| Compound | Symmetry | System | Method | Remark | Result |
|---|---|---|---|---|---|
| amorphous In-Ga mixed oxide with a molar In-to-Ga ratio of 1:1 | - | In atom (bonded to 5 O; 2.57 Å from the defect) at an O vacancy (charge 0; the missing O was bonded to 3 In; nearest metals In at 1.7 Å, In at 1.9 Å, In at 2.6 Å, Ga at 3.4 Å and Ga at 3.5 Å) | HSE06 on r2SCAN geometries | such values missed their lab check, which had only other elements; a learned potential made the glass | C_Q(¹¹⁵In) 261 MHz |
| aqueous cleavage of the Si-O bond of Si(CH=CH2)(OH)2-OSiH3 (a cluster model of a low-k film or a silane's monolayer) by HF2⁻ | - | 3 further explicit waters, etchant at 1 mol/L, associative path | ωB97M-V/SMD//B3LYP-D4 | this method missed its lab check; the change with temperature is unreliable | largest free energy barrier at 80 °C measured from the reactants or any preceding minimum 60.9 kJ/mol; log10 of the pseudo-first-order Eyring rate constant per bond in s⁻¹ at 80 °C and 1 mol/L etchant 3.9 |
| AlAuY | Pnma | r2SCAN structure, axes b < a < c | HSE06 + Boltzmann transport with a constant mean free path | the same calculation in r2SCAN missed its lab check; so anisotropic that a polycrystal's value can lie far from the mean | apparent carrier density 1/(e·abs(⟨R$_{H}$⟩)) at 295 K 3.76 ×10²² cm⁻³; Hall mobility per nm of mean free path at 295 K 0.919 cm² V⁻¹ s⁻¹ |
| clean Cu(111) surface | - | Ge atom (in Br2Ge; bonded to 2 Br, and to 3 Cu of the surface) of reacted GeBr4 (split into Br2Ge (on Cu) and 2 × Br (on Cu)), coverage 1.14 per nm² | RPBE ΔSCF on r2SCAN+rVV10 geometries | its lab check passed, but had no case like this; a 3p hole stands in for the 3d one; other products may be lower | Ge 3d5/2 XPS peak position on a Fermi-referenced binding-energy scale calibrated with one measured line 29.66 eV |
| AlN(10$\bar{1}$0) slab with a single H adsorbed on every top-layer N and a single NH$_{2}$ on every top-layer Al | - | band of the scissor of NH2 bonded to Al (one mode per cell) at the reacting site after the step N-H* + Hf(NEtMe)4 → N-Hf(NEtMe)3* + HNEtMe, 0.9 nm² cell | r2SCAN+rVV10 | not checked against measurements; noisy force constants; the product may have lower forms | IR intensity per cell with the field normal to the surface 7.0 km/mol |
| amorphous phase of In-Ga-Zn-O with 10:1:1 cation stoichiometry | - | O atom (bonded to 3 In and 1 Zn; 3.43 Å from the defect) at an O vacancy (charge +2; the missing O was bonded to 2 In and 1 Ga; nearest metals In at 2.0 Å, In at 2.2 Å, Ga at 2.3 Å, In at 3.6 Å and Zn at 3.8 Å) | LAK on r2SCAN geometries | such values missed their lab check; a learned potential made the glass; includes a lasting rearrangement of the glass | ¹⁷O C_Q 4.29 MHz |
| MoO$_{2}$(NH$_{3}$)Br$_{2}$ adsorbed on the Mo/N-terminated (001) surface of β-Mo$_{2}$N | - | - | r2SCAN+rVV10//rev-vdW-DF2 | the same calculation in rev-vdW-DF2 missed its lab check | formation energy w.r.t. Mo(s) + HBr(g) + NH$_{3}$(g) + H$_{2}$O(g) + H$_{2}$(g) -7.84 eV |
| clean Ru(0001) surface | - | reaction [C5H14NSi]* + Hf(OtBu)4 → OtBu* + [C5H14NSi]Hf(OtBu)3* (Hf(OtBu)4 = tetrakis(tert-butoxo)hafnium) at a full inhibitor layer of (dimethylamino)trimethylsilane (bound by SiMe3(NMe2) → SiC5H14N* + ½ H2; 1.9 per nm²), less one molecule per cell,, 1.57 nm² cell, gas at 10 Pa | transition-state theory on r2SCAN+rVV10 | not checked against measurements; from a constrained structure, not a true saddle; the final products' energy is unknown; with estimated vibrations | log10 of the net turnover frequency in s⁻¹ at 150 °C, neglecting competing reactions -22.6; log10 of the net turnover frequency in s⁻¹ at 250 °C, neglecting competing reactions -19.3; log10 of the net turnover frequency in s⁻¹ at 350 °C, neglecting competing reactions -17.0 |